{"compound": "Cd2HgSe3", "space_group": "Imm2", "system": "As substituting for Hg, 1 in 5", "method": "hybrid DFT (HSE06)", "remark": "doubtful: it includes the strain energy of another functional's geometry", "substitution energy [eV]": 2.5}